First-principles data

| Crystal | System | Functional | Remark | Log10 of the net rate per site in s⁻¹, ignoring competing reactions (250 °C) | Log10 of the net rate per site in s⁻¹, ignoring competing reactions (400 °C) | Log10 of the net rate per site in s⁻¹, ignoring competing reactions (550 °C) |
|---|---|---|---|---|---|---|
| amorphous SiO₂ with 4.1×10¹⁴ OH/cm² | reaction [C2H5O]* + MoOCl4 → Cl* + [C2H5O]MoOCl3 at a full inhibitor layer of ethanol (bound by EtOH + OH* → C2H5O* + H2O; 3.4 per nm²), cell footprint 1.45 nm², gas pressure set to 10 Pa | transition-state theory on optB88-vdW//r2SCAN+rVV10 | not checked against measurements; an unconfirmed saddle; one patch of a glass that a learned potential made; the slab has a lower form; with estimated vibrations | -3.6 | -3.1 | -2.7 |